DFT results

Q: What does PBE+D3(BJ) give for Br₃Cl₃KRbSe (space group R3m) (remark: doubtful: the cell and its end members may not have kept one structure)?
A: The E_mix (ref. K₂SeBr₃Cl₃ and Rb₂SeBr₃Cl₃, both R-3m) is 0.719 meV atom⁻¹.